PET-OMAD-S (machine-learned potential) gives ScCu2Al3 (P6/mmm) a formation energy from the elements of -0.36 eV/atom. GGA-PBEsol gives Ni3 Pt1 (P6₃/mmc, No. 194) a formation energy from the elements of -0.04 eV/atom.